Calculated properties

## Mg4Ta2Pd3Pt3 (Pmma), 2 + 2 superlattice
PBEsol results
volume per atom: 15.6 Å³/atom

## Ag$_{2}$AuPt (R-3m), 1/1 superlattice
EAM (force field) results
second-order elastic constant C$_{44}$: 30.11 GPa
polycrystalline Poisson's ratio ν (Hill average): 0.377
longitudinal sound speed in the polycrystalline material: 3.670 km/s
polycrystalline shear wave velocity: 1.631 km/s
Debye temperature derived from elastic moduli: 217.2 K

## Hf4Os2Al3In3 (P-6m2), 1 + 1 superlattice
r2SCAN+SOC results
volume per atom: 18.3 Å³/atom

## ZrPt (Cmcm)
LDA results
remark: doubtful: it includes the strain energy of another functional's geometry
formation energy: -1.11 eV per atom
experiment: formation enthalpy = -190 kJ/mol

## VTaTiZrN$_{2}$ (Pmm2), 1/1 superlattice
PBEsol results
volume per atom: 12.6 Å³/atom

## WNi2 (Cmcm)
MS-PBEl results
remark: doubtful: it includes the strain energy of another functional's geometry
formation energy: -0.04 eV per atom

## AuPd (Fd-3m), 2/2 superlattice
LDA results
volume per atom: 15.5 Å³/atom

## SnCo$_{2}$Ca$_{2}$Si (P4mm), 1/1 superlattice
MACE-MPA-0 (machine-learned potential) results
formation energy: -0.41 eV per atom